Computed values

## zinc-blende AlP in F-43m, interstitial B, charge +1, no free-carrier scattering
r2SCAN + T-matrix and Boltzmann transport results
remark: this method missed its lab check on dopants that give free carriers; the defect's scattering is probably a little low
defect concentration giving Δκ_L/κ_L,0 = −10% at 300 K: 4.6e+18 cm⁻³
defect concentration giving Δκ_L/κ_L,0 = −50% at 300 K: 7.4e+19 cm⁻³

## gallium mononitride, Zn at an interstitial site, defect charge q = 0, orientation-averaged
r2SCAN + T-matrix and Boltzmann transport results
remark: this method missed its lab check
defect concentration giving Δκ_L/κ_L,0 = −10% at 300 K: 4.2e+18 cm⁻³
defect concentration giving Δκ_L/κ_L,0 = −50% at 300 K: 6.1e+19 cm⁻³

## 4H-SiC in P63mc, W on C's site, 4H polytype, hexagonal (h) C site, charge +2, W relaxed off the site, like an interstitial beside a vacancy, no free-carrier scattering, averaged over directions
PBEsol (partly with r2SCAN force constants) + T-matrix and Boltzmann transport results
remark: the same calculation in r2SCAN missed its lab check on dopants that give free carriers; the defect's scattering is probably a little low; from a small supercell, whose images affect the defect strongly
defect concentration giving Δκ_L/κ_L,0 = −10% at 300 K: 5.9e+17 cm⁻³
defect concentration giving Δκ_L/κ_L,0 = −50% at 300 K: 1.1e+19 cm⁻³

## elemental silicon, Mn on a lattice site, q = +1, 2S = 2, no scattering by free electrons or holes
PBEsol (partly with r2SCAN force constants) + T-matrix and Boltzmann transport results
remark: the same calculation in r2SCAN missed its lab check on dopants that give free carriers; leaves out scattering by the defect's spin or reorientation; from a small supercell, whose images affect the defect strongly; sensitive to a small gap between the defect's levels
defect concentration giving Δκ_L/κ_L,0 = −10% at 300 K: 4.9e+18 cm⁻³
defect concentration giving Δκ_L/κ_L,0 = −50% at 300 K: 1e+20 cm⁻³

## rutile tin(IV) oxide in P4₂/mnm, tetragonal, Fe at an interstitial site, orientation-averaged, defect charge +2, spin moment 4 μ_B, neglecting scattering by free electrons and holes
PBEsol (partly with r2SCAN force constants) + T-matrix and Boltzmann transport results
remark: the same calculation in r2SCAN missed its lab check on dopants that give free carriers; the defect's scattering is probably a little low; leaves out scattering by the defect's spin or reorientation
defect concentration giving Δκ_L/κ_L,0 = −10% at 300 K: 1.6e+19 cm⁻³
defect concentration giving Δκ_L/κ_L,0 = −50% at 300 K: 2.3e+20 cm⁻³

## beta-trisilicon tetranitride, N-site As, 6h N site, -2 charge state, off-site relaxed As, carrier–phonon scattering neglected, isotropic average
r2SCAN + T-matrix and Boltzmann transport results
remark: this method missed its lab check on dopants that give free carriers; the defect's scattering is probably a little low; may not be converged in the phonon mesh; this method makes the pure crystal's conductivity far too high; a defect's relative effect may be much too large
defect concentration giving Δκ_L/κ_L,0 = −10% at 300 K: 2.3e+18 cm⁻³
defect concentration giving Δκ_L/κ_L,0 = −50% at 300 K: 3e+19 cm⁻³

## wurtzite AlN in P63mc, As on Al's site, charge -1, 1 unpaired electron, no free-carrier scattering, averaged over directions
r2SCAN + T-matrix and Boltzmann transport results
remark: this method missed its lab check on dopants that give free carriers; the defect's scattering is probably a little low; leaves out scattering by the defect's spin or reorientation
defect concentration giving Δκ_L/κ_L,0 = −10% at 300 K: 1.9e+18 cm⁻³
defect concentration giving Δκ_L/κ_L,0 = −50% at 300 K: 3.1e+19 cm⁻³

## AlSb in F-43m, Ti on Al's site, charge -1, 2 unpaired electrons, no free-carrier scattering
r2SCAN + T-matrix and Boltzmann transport results
remark: this method missed its lab check on dopants that give free carriers; the defect's scattering is probably a little low; leaves out scattering by the defect's spin or reorientation
defect concentration giving Δκ_L/κ_L,0 = −10% at 300 K: 6.5e+18 cm⁻³
defect concentration giving Δκ_L/κ_L,0 = −50% at 300 K: 9.5e+19 cm⁻³

## indium mononitride, In-site Ti, +1 charge state, excluding phonon scattering by free carriers, isotropic average
r2SCAN + T-matrix and Boltzmann transport results
remark: this method missed its lab check on dopants that give free carriers; the defect's scattering is probably a little low
defect concentration giving Δκ_L/κ_L,0 = −10% at 300 K: 7.5e+18 cm⁻³
defect concentration giving Δκ_L/κ_L,0 = −50% at 300 K: 1.6e+20 cm⁻³

## C in Fd-3m, Bi on C's site, neutral, 1 unpaired electron
HSE06 (partly with r2SCAN force constants) + T-matrix and Boltzmann transport results
remark: the same calculation in r2SCAN missed its lab check; leaves out scattering by the defect's spin or reorientation; from a small supercell, whose images affect the defect strongly
defect concentration giving Δκ_L/κ_L,0 = −10% at 300 K: 8.2e+17 cm⁻³
defect concentration giving Δκ_L/κ_L,0 = −50% at 300 K: 1.3e+19 cm⁻³

## bixbyite diindium trioxide in Ia3̄, cubic, In-site B, B_In with charge +2, C2 host site, relaxed off-site configuration, phonon scattering by free carriers ignored
PBEsol (partly with r2SCAN force constants) + T-matrix and Boltzmann transport results
remark: the same calculation in r2SCAN missed its lab check on dopants that give free carriers; the defect's scattering is probably a little low
defect concentration giving Δκ_L/κ_L,0 = −10% at 300 K: 2.2e+19 cm⁻³
defect concentration giving Δκ_L/κ_L,0 = −50% at 300 K: 4.1e+20 cm⁻³

## gallium monoarsenide, Ga-site Zr, neutral charge state with 1 unpaired electron
r2SCAN + T-matrix and Boltzmann transport results
remark: this method missed its lab check; leaves out scattering by the defect's spin or reorientation
defect concentration giving Δκ_L/κ_L,0 = −10% at 300 K: 1.5e+18 cm⁻³
defect concentration giving Δκ_L/κ_L,0 = −50% at 300 K: 4.4e+19 cm⁻³

## beta-gallium sesquioxide, Ga-site W, octahedrally coordinated Ga site, +2 charge state, spin with 1 unpaired electron, without carrier scattering, averaged over crystal directions
PBEsol (partly with r2SCAN force constants) + T-matrix and Boltzmann transport results
remark: the same calculation in r2SCAN missed its lab check on dopants that give free carriers; the defect's scattering is probably a little low; leaves out scattering by the defect's spin or reorientation
defect concentration giving Δκ_L/κ_L,0 = −10% at 300 K: 3.3e+19 cm⁻³
defect concentration giving Δκ_L/κ_L,0 = −50% at 300 K: 5.7e+20 cm⁻³

## corundum (aluminum(III) oxide), Si at an interstitial site, +2 charge state, excluding phonon scattering by free carriers, isotropic average
r2SCAN + T-matrix and Boltzmann transport results
remark: this method missed its lab check on dopants that give free carriers; the defect's scattering is probably a little low
defect concentration giving Δκ_L/κ_L,0 = −10% at 300 K: 1.5e+19 cm⁻³
defect concentration giving Δκ_L/κ_L,0 = −50% at 300 K: 2.4e+20 cm⁻³

## monoclinic ZrO2 in P21/c, H on O's site, threefold O site, charge -1, no free-carrier scattering, averaged over directions
r2SCAN + T-matrix and Boltzmann transport results
remark: this method missed its lab check on dopants that give free carriers; the defect's scattering is probably a little low; the change in the bonds probably reaches beyond the atoms calculated; the host's anharmonic force constants fit less well than usual; sensitive to a small gap between the defect's levels
defect concentration giving Δκ_L/κ_L,0 = −10% at 300 K: 6.1e+19 cm⁻³

## zinc telluride, zinc vacancies, -2 charge state, excluding phonon scattering by free carriers
PBEsol (partly with r2SCAN force constants) + T-matrix and Boltzmann transport results
remark: the same calculation in r2SCAN missed its lab check on dopants that give free carriers; the defect's scattering is probably a little low; a lower structure may have been missed; this charge state may not be the stable one
defect concentration giving Δκ_L/κ_L,0 = −10% at 300 K: 6.7e+18 cm⁻³
defect concentration giving Δκ_L/κ_L,0 = −50% at 300 K: 8.4e+19 cm⁻³